Computed values

Compound	Case	Method	Remark	Result
wz-GaN with Sc on 16.7% of all cation sites, ordered into alternate cation layers along c	single-domain configuration, supercell of Ga40Sc8N48, σij = 0 for all components	hybrid DFT (HSE06)	not checked against measurements	piezoelectric modulus e33 1.05 C/m²; piezoelectric modulus e31 -0.43 C/m²; piezoelectric modulus e15 -0.29 C/m²; e31,f piezoelectric coefficient of a substrate-clamped film -0.79 C/m²
wurtzite AlN co-doped with Ca (16.7% of cation sites) and Zr (16.7% of cation sites)	(0001) film, -1% biaxial strain, one Al32Ca8Zr8N48 SQS, single-domain	DFT (r2SCAN)	not checked against measurements	piezoelectric modulus e33 1.49 C/m²; piezoelectric modulus e31 -0.82 C/m²; piezoelectric modulus e15 -0.40 C/m²; e31,f piezoelectric coefficient of a substrate-clamped film -1.55 C/m²
wurtzite GaN co-doped with Zn (8.33% of cation sites) and Ta (4.17% of cation sites)	σ = 0, monodomain, single SQS configuration, Ga42Zn4Ta2N48	hybrid DFT (HSE06)	not checked against measurements	piezoelectric modulus e33 0.83 C/m²; piezoelectric modulus e31 -0.39 C/m²; piezoelectric modulus e15 -0.27 C/m²; e31,f piezoelectric coefficient of a substrate-clamped film -0.62 C/m²
polar orthorhombic (Pca21) ZrO2 with Ti on 6.25% of the cation sites	(001) film at +3% biaxial strain, one quasi-random Zr30Ti2O64 cell, single domain, axis 1 the long one and 3 along the polarization as counted from fluorite	DFT (PBEsol)	not checked against measurements	piezoelectric modulus e33 -2.59 C/m²; piezoelectric modulus e31 -4.26 C/m²; piezoelectric modulus e32 -2.80 C/m²; piezoelectric modulus e15 -0.83 C/m²; piezoelectric modulus e24 0.55 C/m²
HfO2:(La,Nb) in the polar Pca2₁ phase, on 6.25% and 6.25% of cation sites respectively	coherently strained (001) film, 0% biaxial, disorder represented by one Hf28La2Nb2O64 quasirandom cell, single ferroelectric domain, 1-axis long, 3-axis parallel to the fluorite-referenced polarization	DFT (PBEsol)	not checked against measurements	piezoelectric modulus e33 -1.51 C/m²; piezoelectric modulus e31 -1.85 C/m²; piezoelectric modulus e32 -1.44 C/m²; piezoelectric modulus e15 -0.26 C/m²; piezoelectric modulus e24 0.74 C/m²
wurtzite AlN co-doped with Zn (12.5% of cation sites) and Zr (12.5% of cation sites)	σ = 0, monodomain, single SQS configuration, Al36Zn6Zr6N48	DFT-LDA	not checked against measurements	piezoelectric modulus e33 2.41 C/m²; piezoelectric modulus e31 -0.83 C/m²; piezoelectric modulus e15 -0.34 C/m²; e31,f piezoelectric coefficient of a substrate-clamped film -1.99 C/m²
wurtzite Al0.75Sc0.25N co-doped with Mg (2.08% of cation sites) and Zr (2.08% of cation sites)	σ = 0, monodomain, single SQS configuration, Al34Sc12ZrMgN48	DFT (PBEsol)	not checked against measurements	piezoelectric modulus e33 2.39 C/m²; piezoelectric modulus e31 -0.74 C/m²; piezoelectric modulus e15 -0.29 C/m²; e31,f piezoelectric coefficient of a substrate-clamped film -2.15 C/m²
w-AlN:Lu with Lu at 50% of cation sites	σ = 0, monodomain, single SQS configuration, Al24Lu24N48	DFT (r2SCAN)	not checked against measurements	piezoelectric modulus e33 2.62 C/m²; piezoelectric modulus e31 -0.65 C/m²; piezoelectric modulus e15 -0.13 C/m²; e31,f piezoelectric coefficient of a substrate-clamped film -2.56 C/m²
w-AlN:B with B at 16.7% of cation sites	(0001) film, -2% biaxial strain, one Al40B8N48 SQS, single-domain	DFT (r2SCAN)	not checked against measurements; linear only in small strains; functionals disagree widely	piezoelectric modulus e33 -0.60 C/m²
HfO2:(Y,Nb) in the polar Pca2₁ phase, on 6.25% and 6.25% of cation sites respectively	coherently strained (001) film, 0% biaxial, disorder represented by one Hf28Y2Nb2O64 quasirandom cell, single ferroelectric domain, 1-axis long, 3-axis parallel to the fluorite-referenced polarization	DFT (PBEsol)	not checked against measurements	piezoelectric modulus e33 -1.38 C/m²; piezoelectric modulus e31 -1.67 C/m²; piezoelectric modulus e32 -1.46 C/m²; piezoelectric modulus e15 -0.24 C/m²; piezoelectric modulus e24 0.73 C/m²
cation-deficient wurtzite AlN with 2.08% of cation sites vacant to compensate Hf on 6.25% of cation sites	(0001) film, +3% biaxial strain, one Al44Hf3N48 SQS, single-domain	r2SCAN+rVV10	not checked against measurements	piezoelectric modulus e33 2.56 C/m²; piezoelectric modulus e31 -0.43 C/m²; piezoelectric modulus e15 -0.12 C/m²; e31,f piezoelectric coefficient of a substrate-clamped film -1.62 C/m²
wurtzite Al0.67Sc0.33N with substitutional Be (2.08% of cations) and substitutional O (2.08% of anions)	σ = 0, monodomain, single SQS configuration, Al31Sc16BeN47O	r2SCAN+rVV10	not checked against measurements	piezoelectric modulus e33 2.58 C/m²; piezoelectric modulus e31 -0.70 C/m²; piezoelectric modulus e15 -0.22 C/m²; e31,f piezoelectric coefficient of a substrate-clamped film -2.32 C/m²
polar orthorhombic (Pca21) Hf0.5Zr0.5O2	(111) film at -3% biaxial strain, one quasi-random Hf16Zr16O64 cell, single domain, axis 1 the long one and 3 along the polarization as counted from fluorite	DFT (PBEsol)	not checked against measurements	piezoelectric modulus e33 -2.24 C/m²; piezoelectric modulus e31 -1.09 C/m²; piezoelectric modulus e32 -1.84 C/m²; piezoelectric modulus e15 -0.13 C/m²; piezoelectric modulus e24 0.82 C/m²
polar orthorhombic (Pca21) HfO2 with Sc on 6.25% of the cation sites and compensating vacancies on 1.56% of the O sites	(001) film at 0% biaxial strain, one quasi-random Hf30Sc2O63 cell, single domain, axis 1 the long one and 3 along the polarization as counted from fluorite	DFT (PBEsol)	not checked against measurements	piezoelectric modulus e33 -1.20 C/m²; piezoelectric modulus e31 -1.35 C/m²; piezoelectric modulus e32 -1.30 C/m²; piezoelectric modulus e15 -0.20 C/m²; piezoelectric modulus e24 0.65 C/m²
w-ZnO:Mg with Mg at 33.3% of cation sites	(0001) film, -3% biaxial strain, one Zn32Mg16O48 SQS, single-domain	DFT (PBEsol)	not checked against measurements	piezoelectric modulus e33 0.98 C/m²; piezoelectric modulus e31 -0.78 C/m²; piezoelectric modulus e15 -0.61 C/m²; e31,f piezoelectric coefficient of a substrate-clamped film -1.21 C/m²
polar Pca2₁ HfO2 containing In on 6.25% of cation sites together with compensating O-site vacancies on 1.56% of O sites	coherently strained (001) film, +2% biaxial, disorder represented by one Hf30In2O63 quasirandom cell, single ferroelectric domain, 1-axis long, 3-axis parallel to the fluorite-referenced polarization	DFT (PBEsol)	not checked against measurements	piezoelectric modulus e33 -1.76 C/m²; piezoelectric modulus e31 -2.62 C/m²; piezoelectric modulus e32 -1.53 C/m²; piezoelectric modulus e15 -0.44 C/m²; piezoelectric modulus e24 0.47 C/m²
polar Pca2₁ ZrO2 containing Be on 9.38% of cation sites together with compensating O-site vacancies on 4.69% of O sites	cell and ions relaxed to zero stress, single Zr29Be3O61 SQS cell, single-domain state, 1 along the long axis, 3 along P measured from the fluorite phase	DFT (PBEsol)	not checked against measurements; a more distorted form of the stress-free polar phase is lower	piezoelectric modulus e33 -0.05 C/m²; piezoelectric modulus e31 -0.08 C/m²; piezoelectric modulus e32 -0.40 C/m²; piezoelectric modulus e15 0.09 C/m²; piezoelectric modulus e24 0.61 C/m²
w-GaN:Y with Y at 16.7% of cation sites	(0001) film, +3% biaxial strain, one Ga40Y8N48 SQS, single-domain	DFT (PBEsol)	not checked against measurements	piezoelectric modulus e33 1.91 C/m²; piezoelectric modulus e31 -0.34 C/m²; piezoelectric modulus e15 -0.16 C/m²; e31,f piezoelectric coefficient of a substrate-clamped film -1.12 C/m²
polar Pca2₁ HfO2 containing Al on 6.25% of cation sites together with compensating O-site vacancies on 1.56% of O sites	coherently strained (001) film, -1% biaxial, disorder represented by one Hf30Al2O63 quasirandom cell, single ferroelectric domain, 1-axis long, 3-axis parallel to the fluorite-referenced polarization	r2SCAN+rVV10	not checked against measurements	piezoelectric modulus e33 -1.01 C/m²; piezoelectric modulus e31 -1.23 C/m²; piezoelectric modulus e32 -1.47 C/m²; piezoelectric modulus e15 -0.19 C/m²; piezoelectric modulus e24 0.90 C/m²
wurtzite AlN co-doped with Zn (25% of cation sites) and Sn (25% of cation sites)	σ = 0, monodomain, single SQS configuration, Al24Zn12Sn12N48	DFT (r2SCAN)	not checked against measurements	piezoelectric modulus e33 1.29 C/m²; piezoelectric modulus e31 -0.54 C/m²; piezoelectric modulus e15 -0.36 C/m²; e31,f piezoelectric coefficient of a substrate-clamped film -0.93 C/m²
wurtzite GaN co-doped with Sr (12.5% of cation sites) and Sn (12.5% of cation sites)	σ = 0, monodomain, single SQS configuration, Ga36Sr6Sn6N48	r2SCAN+rVV10	not checked against measurements; the gap is narrow, which makes responses unsure	piezoelectric modulus e33 0.78 C/m²; piezoelectric modulus e31 -0.43 C/m²; piezoelectric modulus e15 -0.33 C/m²; e31,f piezoelectric coefficient of a substrate-clamped film -0.70 C/m²
polar orthorhombic (Pca21) Hf0.5Zr0.5O2 with Y on 6.25% of the cation sites and compensating vacancies on 1.56% of the O sites	(111) film at -3% biaxial strain, one quasi-random Hf15Zr15Y2O63 cell, single domain, axis 1 the long one and 3 along the polarization as counted from fluorite	DFT (PBEsol)	not checked against measurements	piezoelectric modulus e33 -2.20 C/m²; piezoelectric modulus e31 -0.41 C/m²; piezoelectric modulus e32 -1.85 C/m²; piezoelectric modulus e15 0.02 C/m²; piezoelectric modulus e24 0.92 C/m²
columnar-ordered In-substituted wurtzite AlN (In on 16.7% of cation sites, filled columns parallel to the c axis)	single-domain configuration, supercell of Al40In8N48, σij = 0 for all components	DFT-LDA	not checked against measurements	piezoelectric modulus e33 1.51 C/m²; piezoelectric modulus e31 -0.65 C/m²; piezoelectric modulus e15 -0.39 C/m²; e31,f piezoelectric coefficient of a substrate-clamped film -1.12 C/m²
polar orthorhombic (Pca21) Hf0.5Zr0.5O2 with Ce on 12.5% of the cation sites	(111) film at 0% biaxial strain, one quasi-random Hf14Zr14Ce4O64 cell, single domain, axis 1 the long one and 3 along the polarization as counted from fluorite	DFT (r2SCAN)	not checked against measurements	piezoelectric modulus e33 -1.39 C/m²; piezoelectric modulus e31 -1.74 C/m²; piezoelectric modulus e32 -1.51 C/m²; piezoelectric modulus e15 -0.23 C/m²; piezoelectric modulus e24 0.67 C/m²
Pca21-phase ZrO2 with calcium on 3.12% of its cation sites, 1.56% of its O sites vacant to compensate and a further 3.12% vacant without compensation	cell and ions relaxed to zero stress, single Zr31CaO61 SQS cell, single-domain state, 1 along the long axis, 3 along P measured from the fluorite phase	r2SCAN+rVV10	not checked against measurements	piezoelectric modulus e33 -1.86 C/m²; piezoelectric modulus e31 -1.08 C/m²; piezoelectric modulus e32 -1.74 C/m²; piezoelectric modulus e15 -0.12 C/m²; piezoelectric modulus e24 0.69 C/m²
HfO2:(Gd,Ta) in the polar Pca2₁ phase, on 6.25% and 6.25% of cation sites respectively	cell and ions relaxed to zero stress, single Hf28Gd2Ta2O64 SQS cell, single-domain state, 1 along the long axis, 3 along P measured from the fluorite phase	r2SCAN+rVV10	not checked against measurements	piezoelectric modulus e33 -1.48 C/m²; piezoelectric modulus e31 -1.67 C/m²; piezoelectric modulus e32 -1.48 C/m²; piezoelectric modulus e15 -0.23 C/m²; piezoelectric modulus e24 0.68 C/m²
wurtzite GaN with B on 4.17% of the cation sites	(0001) film at -2% biaxial strain, one quasi-random Ga46B2N48 cell, single domain	DFT (r2SCAN)	not checked against measurements	piezoelectric modulus e33 0.44 C/m²; piezoelectric modulus e31 -0.59 C/m²; piezoelectric modulus e15 -0.37 C/m²; e31,f piezoelectric coefficient of a substrate-clamped film -0.69 C/m²
HfO2:(Al,Nb) in the polar Pca2₁ phase, on 3.12% and 3.12% of cation sites respectively	cell and ions relaxed to zero stress, single Hf30AlNbO64 SQS cell, single-domain state, 1 along the long axis, 3 along P measured from the fluorite phase	DFT (r2SCAN)	not checked against measurements	piezoelectric modulus e33 -1.41 C/m²; piezoelectric modulus e31 -2.37 C/m²; piezoelectric modulus e32 -1.63 C/m²; piezoelectric modulus e15 -0.41 C/m²; piezoelectric modulus e24 0.67 C/m²
AlN in the wurtzite structure	ε_biax = 0%, (0001) film, single ferroelectric domain	r2SCAN+rVV10	not checked against measurements	piezoelectric modulus e33 1.51 C/m²; piezoelectric modulus e31 -0.60 C/m²; piezoelectric modulus e15 -0.32 C/m²; e31,f piezoelectric coefficient of a substrate-clamped film -1.02 C/m²
polar orthorhombic Hf0.5Zr0.5O2 with Ce substituting for 6.25% of the cations	coherently strained (111) film, -3% biaxial, disorder represented by one Hf15Zr15Ce2O64 quasirandom cell, single ferroelectric domain, 1-axis long, 3-axis parallel to the fluorite-referenced polarization	DFT (r2SCAN)	not checked against measurements	piezoelectric modulus e33 -2.12 C/m²; piezoelectric modulus e31 -1.31 C/m²; piezoelectric modulus e32 -1.88 C/m²; piezoelectric modulus e15 -0.11 C/m²; piezoelectric modulus e24 0.84 C/m²
polar Pca2₁ HfO2 containing Lu on 6.25% of cation sites together with compensating O-site vacancies on 1.56% of O sites	cell and ions relaxed to zero stress, single Hf30Lu2O63 SQS cell, single-domain state, 1 along the long axis, 3 along P measured from the fluorite phase	DFT-LDA	not checked against measurements	piezoelectric modulus e33 -1.34 C/m²; piezoelectric modulus e31 -1.03 C/m²; piezoelectric modulus e32 -1.26 C/m²; piezoelectric modulus e15 -0.11 C/m²; piezoelectric modulus e24 0.69 C/m²
polar orthorhombic ZrO2 with Ce substituting for 9.38% of the cations	cell and ions relaxed to zero stress, single Zr29Ce3O64 SQS cell, single-domain state, 1 along the long axis, 3 along P measured from the fluorite phase	DFT-LDA	not checked against measurements	piezoelectric modulus e33 -1.92 C/m²; piezoelectric modulus e31 -0.95 C/m²; piezoelectric modulus e32 -1.60 C/m²; piezoelectric modulus e15 -0.09 C/m²; piezoelectric modulus e24 0.80 C/m²